Simulation summary

| crystal | space group | system | method | electronic DOS in a window of about ±0.4 eV centered on the Fermi energy [states/eV per atom] |
|---|---|---|---|---|
| tetragonal NbHf2Sb | P4/mmm | Ta-on-Nb substitution (Ta_Nb), sublattice concentration 1/8 | BLYP | 0.701 |
| Zr3S | Cmcm | Br substituting for S, 1 in 6 | AM05 | 0.753 |
| tetragonal In2Cu5Ni | P4/mmm | - | DFT-HSE06 | 0.281 |
| tetragonal Ni4HfP2 | P42/mnm | neutral vacancy on the P sublattice (V_P), 28-atom simulation cell | DFT-HSE06 | 0.471 |
| MgScGa6 | P4/mmm | - | DFT-PBEsol | 0.408 |
| Ti2TaRu6Al3 | P-3m1 | neutral Al vacancy (site 2 of 2), 36-atom cell | r2SCAN+SOC | 0.709 |
| Ti4V2C3N3 | P3m1 | O substituting for N (site 2 of 3), 11.1% O | DFT-PBEsol | 0.414 |
| tetragonal Hf3Ti4C3N4 | I4mm | O-on-N substitution (O_N) (site 2 of 4), doped with 12.5% oxygen | DFT-r2SCAN | 0.322 |